Simulation summary

Task: estimate the GGA-PBEsol result for HfZrCN (R3m) (-1.5% isotropic strain within the (0001) plane).
Answer: mean density of states in a window of roughly ±0.2 eV centred on EF 0.243 states/eV per atom, avg. Fermi velocity vF 8.416 10⁵ m/s, E_strain 9.334 meV atom⁻¹ and mean in-plane stress (negative in compression) -8.505 GPa

Task: estimate the GGA-PBEsol result for La3In (P6_3/mmc) (biaxially strained by -3.6% in the (10-10) plane, cell otherwise fixed).
Answer: mean density of states in a window of roughly ±0.2 eV centred on EF 1.202 states/eV per atom and mean in-plane stress (negative in compression) -4.184 GPa

Task: estimate the rSCAN result for TiTaNbN3 (Imm2) (biaxially strained by +3.6% in the (010) plane, cell otherwise fixed).
Answer: mean density of states in a window of roughly ±0.2 eV centred on EF 0.326 states/eV per atom

Task: estimate the GGA-PBEsol result for B2 MgSc.
Answer: mean density of states in a window of roughly ±0.2 eV centred on EF 1.224 states/eV per atom, avg. Fermi velocity vF 3.058 10⁵ m/s, unscreened plasma energy averaged over polarisation directions 4.291 eV and bulk resistivity × MFP, directional mean 9.940 10⁻¹⁶ Ω m²

Task: estimate the GGA-PBEsol result for LiCaSn2 (F-43m).
Answer: mean density of states in a window of roughly ±0.2 eV centred on EF 0.461 states/eV per atom and avg. Fermi velocity vF 5.628 10⁵ m/s

Task: estimate the PBE+D3(BJ) result for MoAsI (R3m).
Answer: mean density of states in a window of roughly ±0.2 eV centred on EF 0.240 states/eV per atom and avg. Fermi velocity vF 3.524 10⁵ m/s

Q: What does DFT-LDA give for IrAl2 (Fm-3m)?
A: The mean density of states in a window of roughly ±0.2 eV centred on EF is 0.414 states/eV per atom and the avg. Fermi velocity vF is 8.513 10⁵ m/s.

Task: estimate the rSCAN result for alpha-Fe.
Answer: mean density of states in a window of roughly ±0.2 eV centred on EF 0.633 states/eV per atom, avg. Fermi velocity vF 5.067 10⁵ m/s, spin polarisation of the electronic states near the Fermi level -64.72 % and highest spin magnetic moment among all atomic sites 2.796 Bohr magnetons
As measured, it has an ordered moment of 2.2 μB (bcc, for Fe, 0 K, neutron diffraction).